DFT results

Calculations on a Hf atom (bonded to 7 O at 2.05 to 2.37 Å; 2.9 Å from the defect's centre; 3.1 Å into the amorphous HfO2 from the interface) at an O vacancy (charge +1; spin moment 1 μB; 1.7 Å into the amorphous HfO2 from the interface) in a stack of amorphous HfO2 film on amorphous Al2O3 with PBEsol ΔSCF on HSE06 geometries (remark: atoms' shifts narrowly missed their lab check; one small model of the interface; includes a wider rearrangement of the stack; the carrier is trapped on other atoms nearby; the frozen core made Hf's shifts 21% too large in test molecules) yield a Hf 4f binding energy shift due to initial-state effects, relative to the line averaged over the interior of the amorphous HfO2 before the defect is introduced of 0.42 eV.